Simulation summary

| crystal | symmetry | theory | remark | alloy formation enthalpy from the P-6m2 parent compounds Sr2Zn3Al and Sr2Hg3Al [meV/atom] |
|---|---|---|---|---|
| AlHgSr2Zn2 | P-6m2 | HSE | doubtful: it includes the strain energy of another functional's geometry | -11.48 |
| AlHg2Sr2Zn | P-6m2 | PET-MAD-S 1.6 (machine-learned potential) | doubtful: the cell and its end members may not have kept one structure | -23.09 |